Compound; Symmetry; Case; Method; Remark; Result
PtAl2; Fm-3m; substitutional calcium impurity at the aluminum site, element-rich limits at μ_i = μ_i(pure element) or where a vacancy formation energy reaches zero, other compounds neglected; PBEsol on r²SCAN geometries; not checked against measurements; "solution energy of Ca under Pt-rich conditions, relative to bulk Ca -0.19 eV; solution energy of Ca under Al-rich conditions, relative to bulk Ca 1.11 eV"
amorphous InGaZnO_x (In/Ga/Zn molar ratio 1/3/2); -; "In atom (with a share of the trapped electrons; neighbours O at 2.11, 2.22, 2.35, 2.45 and 2.49 Å; nearest metal In at 2.74 Å; 5.95 Å from the defect) at interstitial H (charge -1; as a hydroxyl; nearest metals Ga at 2.3 Å, Zn at 2.5 Å, Zn at 3.0 Å, In at 3.2 Å and Zn at 3.4 Å)"; r2SCAN; "not checked against measurements; a learned potential made the glass; metals trap two of the electrons, and in HSE06 such forms are almost never as stable as charge +1; without the cell's charged background, about 0.2 eV higher per unit of positive charge; with the core hole its sign may differ"; "initial-state indium 1s core-electron binding energy minus its mean value in the film without defects -0.15 eV; In 1s binding energy shift in the initial-state approximation, relative to the same atom without the defect -0.37 eV"